Simulation summary

Task: estimate the rMS-RPBEl result for Sn replacing In (Sn_In) (site 2 of 2) in Pt4Pd5In4 (P-1, #2) (substitution level 1/8).
Answer: density of states within about 0.4 eV of the Fermi level 0.455 states/eV per atom

Q: What does r²SCAN-L give for Sn replacing Ir (Sn_Ir) in IrAl3 (P63/mmc, #194) (dopant: Sn, 25%)?
A: The density of states within about 0.4 eV of the Fermi level is 0.209 states/eV per atom.

Task: estimate the rVV10 result for ScBiTe3 (R3m, #160).
Answer: bulk modulus 34 GPa

Task: estimate the r²SCAN result for N replacing O (N_O) in NaLiSeO4 (I-4, #82) (dopant: N, 6.25%).
Answer: net spin moment of the cell 1 μB and largest spin moment on one atom 0.586 μB